Calculated properties

formula; system; theory; remark; forward energy barrier [eV]; energy of the transition state relative to the final state [eV]; EFS − EIS [eV]
intact Hf–O bond near the amorphous HfO2/amorphous In3GaZn2O8 interface; 1.7 Å into the amorphous HfO2 from interface 2, total charge 0, reaction: Hf-O + H2 → Hf-H + H-O; r²SCAN; "one path at one site in one model; not checked against measurements"; 1.13; 0.49; 0.65